DFT results

Formula & Case & Method & Remark & Result \\
\hline
bilayer of GaSe-type Ga2SSe (Se-Ga-Ga-S from the bottom) on GaSe with its upper layer shifted 5/12 of the cell's long diagonal from AbbA AbbA stacking & sites lettered from the bottom, anions in capitals, strained to a common lattice, AbbA BccB is at 1/3 & r²SCAN+rVV10 & not checked against measurements & total energy minus that of the AbbA BccB stacking sequence 7.23 meV per unit cell; van der Waals gap (distance between facing atomic planes) 3.381 Å; electrostatic potential of the top vacuum region relative to the bottom one -233.4 mV \\
bilayer of GaSe-type Ga2SSe (Se-Ga-Ga-S from the bottom) on GaS with its upper layer shifted 7/12 of the cell's long diagonal from AbbA AbbA stacking & sites lettered from the bottom, anions in capitals, strained to a common lattice, AbbA BccB is at 1/3 & r²SCAN+rVV10 & not checked against measurements & total energy minus that of the AbbA BccB stacking sequence 5.47 meV per unit cell; van der Waals gap (distance between facing atomic planes) 3.326 Å; electrostatic potential of the top vacuum region relative to the bottom one -203.3 mV \\
a bilayer of GaSe-type GaInTe2 (Te-In-Ga-Te from the bottom) on GaSe-type GaInTe2 (Te-Ga-In-Te from the bottom) in AbbA AbbA stacking & sites lettered from the bottom, anions in capitals & DFT-LDA & not checked against measurements & total energy minus that of the AbbA BccB stacking sequence 88.85 meV per unit cell; van der Waals gap (distance between facing atomic planes) 4.051 Å \\
bilayer of GaSe-type Ga2SeTe (Te-Ga-Ga-Se from the bottom) on GaSe-type Ga2SeTe (Se-Ga-Ga-Te from the bottom) midway between AbbA BccB and AbbA CaaC stacking & sites lettered from the bottom, anions in capitals & r²SCAN+rVV10 & not checked against measurements & total energy minus that of the AbbA BccB stacking sequence 15.25 meV per unit cell; van der Waals gap (distance between facing atomic planes) 3.730 Å \\
parallel-stacked bilayer GaSe halfway between the AbbA BccB and AbbA CaaC stackings & at +2% biaxial strain, sites lettered from the bottom, anions in capitals & rev-vdW-DF2 & not checked against measurements; sensitive to the choice of valence shells & total energy minus that of the AbbA BccB stacking sequence 16.27 meV per unit cell; van der Waals gap (distance between facing atomic planes) 3.293 Å \\